Calculated properties

Task: estimate the PBEsol result for the GaAlNAs (11$\bar{2}$0) surface (R3m) (t$_{film}$ = 7.1 Å).
Answer: surface energy 0.31 J m⁻²